First-principles data

At the HSEsol level, ordered Zn₂AsI₀.₅Br₀.₅ in I4̄ (remark: doubtful: it includes the strain energy of another functional's geometry) shows a ΔE_mix vs. I4̄2d Zn₂AsBr and I4̄2d Zn₂AsI of 5.156 meV atom⁻¹.

According to PBEsol+U, MgZn₅Te₆ in P3m1 has an electron band mass of 0.12 m₀.